Within r2SCAN, intermetallic MgV4Ru5 [#123] (remark: the magnetic order is undecided) is found to have a maximum atomic magnetic moment μ_max of 0.59 μB, a magnetization of 0.12 T, a magnitude of the spin polarization at the Fermi level of 57 % and an energy by which FM order is favored over the best competing order of 0.0 meV per magnetic atom.
The (0001) facet of calcium rhodium boride Ca3Rh7B2 [#166] was studied in r2SCAN, where its surface formation energy equals 1.5 J m⁻².
Li3NbO4 [I-43m] was studied in r2SCAN, where its ΔE_f equals -2.6 eV atom⁻¹.
The (001) facet of AgIn3As2S2 [#115] was studied in r²SCAN+rVV10, where its E_vac − E_VBM equals 5.9 eV.
Within r2SCAN, the strontium magnesium oxide SrMg2O3 [#36] (non-spin-polarized) is found to have a volume per atom of 14 Å^3/atom.
the titanium tantalum silicide Ti2TaSi2 [#127] was studied in the Boltzmann equation for a metal (on r²SCAN's electron-phonon coupling, with PBEsol's spin-orbit correction), where its conduction-electron mean free path at room temperature calculated with r2SCAN plus any correction for spin-orbit interaction equals 9.9 nm, its phonon contribution to the electrical resistivity at room temperature at the r2SCAN level, with any spin-orbit coupling (SOC) correction included equals 19.22 uOhm cm, its r2SCAN resistivity of a square wire of width 8 nm at room temperature, including any spin-orbit correction equals 30.0 uOhm cm, its electron Drude lifetime τ_D at room temperature from r2SCAN, with spin–orbit correction if any equals 21.2 fs, its resistivity anisotropy ρ_max/ρ_min equals 1.61 and its phonon-limited electrical resistivity at room temperature in the lowest-resistivity direction equals 14.37 uOhm cm.
GeMoO4 [#12] was studied in HSE06, where its calculated smallest valence-to-conduction band separation at the same k-point equals 1.73 eV and its crystallographic density D_x equals 6.38 g/cm3.
Within r2SCAN, Ba4Bi2O [I4mm] is found to have a ΔE_f of -1.7 eV atom⁻¹.
Within r2SCAN, the potassium arsenide KAs [#19] is found to have a ΔE_f of -0.6 eV atom⁻¹. In experiments on it, the formation enthalpy is -102.9 kJ/mol, or -0.5332 eV/atom (298 K).
the lanthanum scandium selenide La3ScSe6 [#148] was studied in r²SCAN+rVV10, where its magnetic moment equals 0.0 μ_B/atom.
Within r²SCAN+DMFT at 600 K, paramagnetic, with an assumed rate for phonons, the bismuth ruthenium oxide Bi5Ru2O12 [#12] is found to have a ρ_DMFT(600 K) of 2547 uOhm cm and a S (DMFT, 600 K) of -35.7 μV/K.
Within r2SCAN, the (01-14) facet of yttrium nitride Y5N4 [#164] is found to have a vacuum work function of 2.3 eV.